Calculated properties

compound  space group  system  method  remark  result
4H-SiC  P63mc  Mg on Si's site next to Mg on Si's site, on the hexagonal site of Si and the quasi-cubic site of Si, net spin 3 μB at charge -1 and 2 μB at charge -2, in a metastable form at charge -2  r²SCAN  the spin is unsure; the pair isn't bound at some charges; such energies were too low in their lab check  E_em for electron capture at q = -1 (vertical, if radiative) 1.56 eV; vertical optical ionization energy, electron to the conduction band, initial charge state -2 1.98 eV; vertical emission energy for radiative hole capture at charge state -2 0.63 eV; optical ionization energy (vertical) for hole detrapping from charge -1 1.04 eV
the reaction MoO2F2(g) + 3 CH3OH(g) → Mo(s) + 3 HCHO(g) + 2 H2O(g) + 2 HF(g)  -  -  RPBE//rev-vdW-DF2  this method missed its lab check, putting depositions too far uphill  reaction energy from total electronic energies 3.96 eV; ΔG_rxn (200 °C, each gas at 1 bar) 1.72 eV; ΔG_rxn (300 °C, each gas at 1 bar) 1.32 eV; ΔG_rxn (400 °C, each gas at 1 bar) 0.92 eV
Sb2Te3  -  Sb knock-on, tetradymite, 140-atom cell, T = 0 K, lattice relaxed with r2SCAN+rVV10, knock-on atom with 6 Te neighbours, direction about 3° from pointing straight away from one of them, 3° from pointing straight at a bonded neighbour, 127° to the c axis, 0.2 Å miss distance from the Te atom 3.2 Å ahead  r²SCAN molecular dynamics  not checked against measurements; from the kinematics of one head-on collision with a free atom  threshold Xe ion energy for any lasting displacement damage 21.6 eV; E_min of electrons to transfer E_d (any surviving defect) 708 keV
polar orthorhombic (space group No. 29) HfO2 co-substituted with Y (6.25% of cation sites) and Ce (3.12% of cation sites) plus compensating O-site vacancies (1.56% of O sites)  -  cell and ions relaxed to zero stress, single Hf29Y2CeO63 SQS cell, single-domain state, 1 along the long axis, 3 along P measured from the fluorite phase  r²SCAN  not checked against measurements  piezoelectric coefficient e33 -1.21 C/m²; piezoelectric coefficient e31 -1.56 C/m²; piezoelectric coefficient e32 -1.41 C/m²; piezoelectric coefficient e15 -0.22 C/m²; piezoelectric coefficient e24 0.59 C/m²
gas-phase formation of WCl3F2 and HCl from WCl4F and HF by protonolysis  -  -  ωB97X-D3(BJ)  -  activation entropy ΔS‡ at 298 K and 1 bar for the doublet pathway from isolated reactants -142.7 J/(mol K); zero-point energy correction to the activation enthalpy from separated reactants (doublet pathway) -3.1 kJ mol⁻¹
low-cristobalite SiO2(101) (single-silanol coverage: 4.9 nm⁻²)  -  gain peak (mostly the O-H stretch of OH bonded to Si) in the infrared difference spectrum (after less before, reacting groups only, field normal to the surface, 20 cm-1 line width) of the step O-HfI3* + H → O-HfI2* + HI (earlier: HfI4 binds at O-H and loses I as HI), A_cell = 1.6 nm²  r²SCAN+rVV10  such values missed their lab check in r2SCAN+rVV10; the product may have lower forms  wave number (harmonic) 3817 cm^-1
amorphous In-Ga-Zn-O (In:Ga:Zn = 5:1:3)  -  In atom (bonded to 6 O; 3.89 Å from the defect) at an O vacancy holding one H (charge +1; as H on metal; the missing O was bonded to 2 In and 2 Zn; nearest metals Zn at 1.9 Å, Zn at 2.0 Å, In at 2.2 Å, In at 2.4 Å and Ga at 3.3 Å)  r²SCAN  not checked against measurements; a learned potential made the glass; without the cell's charged background, about 0.2 eV higher per unit of positive charge; with the core hole its sign may differ  initial-state In 1s core-level binding energy shift relative to the In average in the defect-free film -0.44 eV; In 1s binding energy shift in the initial-state approximation, relative to the same atom without the defect -0.01 eV
Ti  No. 194  La substituting for Ti at the unstable stacking fault for 1/3[-12-10] slip on (10-10)  RPBE on r²SCAN geometries  not checked against measurements  segregation energy at the site closest to the fault plane (negative = bound) -0.545 eV; segregation energy to the near-fault site favored by r2SCAN, though not by this method, with negative values indicating binding -0.519 eV
anatase TiO2(101) fluorinated to 5.2 terminal plus 5.2 bridging F per nm²  -  etch step *TiF + *O + HF(g) + HF(g) → *TiF-F + *O-H + HF(g), where F is shared with Ti (HF splitting its H-F bond over TiF and O, with a second HF as the proton's relay), at a site with one Ti that starts bonded to O at 1.86, O at 1.93, O at 1.93, O at 1.96, O at 2.00 and F at 1.98 Å, 1.16 nm² cell  rev-vdW-DF2//r²SCAN+rVV10  not checked against measurements  E(slab with both reactants co-adsorbed) − E(slab) − ΣE(isolated molecules) -0.58 eV; ΔE_rxn with reactants and products at infinite separation 0.60 eV; reaction energy from separated reactants to adsorbed products 0.27 eV; desorption energy E_des of the volatile product 0.32 eV
polar orthorhombic (Pca21) Hf0.5Zr0.5O2  -  (011) film at -3% biaxial strain, one quasi-random Hf16Zr16O64 cell, uniform polarization reversal with the polar and spacer layers swapping roles  r²SCAN  the same calculation in r2SCAN+rVV10 missed its lab check; real films switch at far lower fields  forward intrinsic coercive field (maximum-slope estimate from the switching path) 11.6 MV/cm; intrinsic switching field from the maximum slope of the energy path, backward 11.6 MV/cm
non-crystalline Ga-Zn oxide of metal composition Ga:Zn = 2:1  -  Ga atom (bonded to 5 O at 1.82 to 2.10 Å), quenched structure 3, no defects  r²SCAN  such values missed their lab check; a learned potential made the glass; the sign means little, as η is near 1  C_Q(⁷¹Ga) 15.5 MHz; η (EFG) 0.90
vitreous As2Se3  -  reaction As-As + H2 → As-H + H-As of one molecule with one As-As bond, lowest of all such bonds tested  PBE0-D3(BJ) on r²SCAN+rVV10 geometries  barely checked against measurements; a learned potential made the glass; probably about 0.2 eV too low, to judge by coupled cluster on molecules  E(TS) − E(free molecule) − E(empty glass) 1.81 eV
hafnon (HfO4Si)  -  P on the Si site adjacent to a Si antisite on the Hf site, defect charge of +1  r²SCAN  such values missed their lab check; the frozen core may make Si's shifts 10 to 20% too large  ΔE_B(Si 2p) w.r.t. perfect bulk (initial-state approx., 1 atom, 1.8 Å from defect center) 3.04 eV; ΔE_B(Si 2p) relative to the perfect crystal (initial state, mean of 2 atoms 4.1 Å from the defect centre) 0.59 eV; ΔE_B(Si 2p) w.r.t. perfect bulk (initial-state approx., 1 atom, 4.3 Å from defect center) 0.66 eV
beta-Si3N4 (0001) surface, 6.0 NH2/nm² + 6.0 NH/nm²  -  reaction N-H* + Sb(NMe2)3 → N-Sb(NMe2)2* + HNMe2 (first ligand exchange), lateral cell area of 1.50 nm²  r²SCAN+rVV10  -  Sb-N bond length of the newly formed bond in the product 2.02 Å
Ta  No. 229  freestanding NW (wire axis ∥ [100], D = 2.04 nm), 60-atom repeat unit  RPBE on rescaled r²SCAN geometries  -  DOS at E_F 1.27 states/(eV atom)
oxygen vacancy (V_O) in amorphous InGaZnO4 quenched at 270 K/ps  -  168-atom supercell, sample 8  DD-PBE0 + transition-state theory with r²SCAN prefactors  a learned potential made the glass; not checked against measurements; corrected for the glass's own relaxation  diffusion activation energy of the defect (charge state +2, 100–400 °C) 1.13 eV
amorphous In-Ga oxide (In:Ga = 1:5)  -  hydroxyl's O at interstitial H (charge +1)  r²SCAN ΔSCF  a learned potential made the glass; some sites include a lasting rearrangement of the glass  dispersion (1 s.d.) of oxygen 1s core-level shifts among 32 sites 0.40 eV
bare Rh(111) surface  -  surface Rh atom (bonded to H and 9 Rh, and to C and Pt of the adsorbate; 0.1 Å above the adsorbate-free surface's top heavy atom) beside intact adsorbed Pt(MeCp)Me3, at a coverage of 1.01/nm²  r²SCAN+rVV10  partly dissociated, with a bond stretched by over 18%  interatomic distance between bonded Rh and H atoms 1.88 Å; shortest Rh–Rh bond 2.68 Å; d_max(Rh–Rh) 2.76 Å; length of the Rh-C bond to the adsorbed species 2.29 Å; length of the Rh-Pt bond to the adsorbed species 2.74 Å
hexafluorobutadiene adsorbed on a free monolayer of WS2  -  molecular adsorption, coverage 0.72 nm⁻²  RPBE-D3//r²SCAN+rVV10  not checked against measurements  adsorption energy (negative if bound) -0.35 eV
adsorbed MoCl4 on the Mo–Si-terminated t-MoSi2(110) surface (t = tetragonal)  -  -  rev-vdW-DF2  -  ZPE change on adsorption 0.03 eV; net Bader charge of the adsorbate -1.24 e; work function shift on adsorption at 1 adsorbate per 1.25 nm² 0.47 eV; top harmonic vibrational frequency of the adsorbed species 316 cm^-1
parallel-plate capacitor of wurtzite-type AlN(0001) with both Pt(111) plates grounded  -  8 cation planes thick, fcc Pt strained to fit the film, abrupt single-domain model, with 1/3 H added for each outermost cation at its top interface, polarized toward the top interface  r²SCAN+rVV10  not checked against measurements; an electrode reconstructed  out-of-plane polarization at the film center normalized to the bulk value 100 %
wurtzite GaN  -  Cd on the Ga site adjacent to a missing Ga atom, μ_tot(q = -1) = 3 μB, μ_tot(q = -2) = 2 μB  DD-r²SCAN  the spin is unsure; the pair isn't bound at some charges; such values missed their lab check  E_em for electron capture at q = -1 (vertical, if radiative) 1.07 eV; vertical optical ionization energy, electron to the conduction band, initial charge state -2 2.25 eV; vertical emission energy for radiative hole capture at charge state -2 1.44 eV; optical ionization energy (vertical) for hole detrapping from charge -1 2.62 eV
surface reaction Ta(CH3O)4(a) → Ta(CH3O)3(a) + CH3O(a) on Al-terminated Al3Ta(110) with O preadsorbed at 10.8 atoms nm⁻²  -  lateral cell area: 1.4 nm²  harmonic transition-state theory on optB88-vdW//rev-vdW-DF2  the same calculation in rev-vdW-DF2 missed its lab check on clean surfaces' barriers; the surface itself rearranges; the layer rearranges into a lower form than its reference; the layer has a lower arrangement that the search missed; the barrier may be too high, as the path starts above the reactants' lowest state; the saddle has no imaginary mode on a rigid slab; counts from the reactant's rearranged layer; the barrier may be too low, as DFT didn't follow the whole path  log₁₀ of the forward rate constant k_f (s⁻¹) at 200 °C 0.8; log₁₀ of the forward rate constant k_f (s⁻¹) at 300 °C 3.0; log₁₀ of the forward rate constant k_f (s⁻¹) at 400 °C 4.6
dimer-reconstructed Si0.5Ge0.5(100) bearing OH on Si and H on Ge in all dimers, in an alternating left-right pattern along the row  -  surface Si atom (bonded to O and 2 Si, and to F of the adsorbate; 1.5 Å below the adsorbate-free surface's top heavy atom) beside reacted NF3 (split into F2N (on Ge) and F (on Si)), at a coverage of 0.82/nm²  PBEsol ΔSCF on r²SCAN+rVV10 geometries  one random arrangement of the alloy; other products may be lower  Si 2p3/2 core ionization energy (relative to the vacuum level of the surface with no adsorbate, calibrated using one experimental peak) 105.34 eV; XPS chemical shift of Si 2p3/2 from the substrate component 1.58 eV